Calculated properties

| Crystal | Space group | Theory | Remark | ΔH_f [eV per atom] |
|---|---|---|---|---|
| CaPtGa | P63/mmc | SevenNet-l3i5 (machine-learned potential) | - | -0.9 |
| SrBa3S4 | P4/mmm | revTPSS | doubtful: it includes the strain energy of another functional's geometry | -2.2 |
| Ti3Zn2Ga | P4/mmm | r2SCAN+SOC | - | -0.3 |
| silver tetraiodomercurate | P-42m | DFT (r2SCAN) | - | -0.5 |
| In3PSb2 | P3m1 | DFT-LDA | - | -0.1 |
| Mo2PtB2 | Immm | hybrid DFT (HSE06) | doubtful: it includes the strain energy of another functional's geometry | -0.4 |
| RhNiAl2 | Cmmm | MACE-MPA-0 (machine-learned potential) | - | -0.9 |
| Ti4MoIr3 | I4/mmm | DFT-LDA | doubtful: it includes the strain energy of another functional's geometry | -0.8 |
| Ce2Zn2Al4SiGe | Amm2 | DFT (PBEsol) | - | -0.4 |
| ScRhPtAu | Pmmm | RPA@r2SCAN | - | -0.8 |
| TaNbPt | Fmmm | DFT (r2SCAN) | - | -0.5 |
| Fe7Al2 | P-3m1 | hybrid DFT (HSE06) | doubtful | -0.1 |
| Cu4Ni2Sn3Sb3 | R32 | WC | - | 0.0 |
| CuHg2GaS4 | I-42m | optPBE-vdW | - | -0.4 |
| PdSi2 | I4/mcm | DFT (PBEsol) | - | -0.2 |
| MnNi7 | Fm-3m | OFR2 | doubtful: it includes the strain energy of another functional's geometry | -0.1 |
| TaHfVN3 | P-6 | DFT (PBEsol) | - | -1.3 |
| ordered Ga0.625Al0.375Sb0.5As0.5 | Amm2 | TPSS | doubtful: it includes the strain energy of another functional's geometry | -0.2 |
| Sr4GeTeI2 | P2/m | DFT (r2SCAN) | - | -1.6 |
| CoPt5 | P4/mmm | DFT (PBEsol) | - | 0.0 |
| YTa2Ge2 | I4/mmm | MACE-MPA-0 (machine-learned potential) | - | -0.5 |
| ScGaS3 | P21/m | r2SCAN+D3(BJ) | - | -1.6 |
| Ta2Fe2MoNi | C2/m | hybrid DFT (HSE06) | doubtful | 0.1 |
| W2Ge3 | I4/mmm | DFT-LDA | - | 0.1 |